formula  case  theory  remark  result
NH2-functionalized (101) face of α-cristobalite SiO2 (4.9 groups/nm²)  band of the scissor of CH2 bonded to C and N (mixed with the antisymmetric deformation of CH3 bonded to N; antisymmetric deformation of CH3 bonded to C; 2 modes per cell) at the reacting site after the step N-H* + Hf(NEtMe)4 → N-Hf(NEtMe)3* + HNEtMe, simulation cell of 1.6 nm²  DFT (PBEsol)  such values missed their lab check in r2SCAN+rVV10; one of several forms of this termination; the product may have lower forms  harmonic vibrational frequency (intensity-weighted average) 1427 cm^-1
*MoBr3 → *MoBr2 + *Br over Mo(111)  -  optB88-vdW//rev-vdW-DF2  this method puts whole depositions too far uphill  surface reaction energy ΔE, each adsorbate in its own cell -0.24 eV